DFT results

Calculations on the reaction O-SiMe2Cl* + NH3 → O-SiMe2(NH2)* + HCl (co-reactant's ligand exchange; following O-H* + SiMe2Cl2 → O-SiMe2Cl* + HCl; the grafted Si is bonded to one O of the surface) on OH-terminated α-cristobalite SiO2(101) with 4.9 OH nm⁻² as single silanols (slab area 1.63 nm² per cell) with RPBE//r²SCAN+rVV10 (remark: r2SCAN+rVV10 missed its lab check on barriers; a higher saddle may lie on the way) yield a reaction barrier with respect to the adsorbed initial state of 1.01 eV, a barrier height measured from the separated reactants of 0.71 eV, an Eb,rev from an intermediate state of 0.80 eV and an overall barrier Eb (biggest climb from any state to a downstream state, up to and including desorption) of 1.01 eV.